## trigonal AlBCTe (P3m1, trigonal)
rVV10 results
mean atomic volume: 16 Å3/atom

## trigonal Si4C3Ge (P3m1, trigonal), at 3 GPa
GFN1-xTB (tight binding) results
mean atomic volume: 14 Å3/atom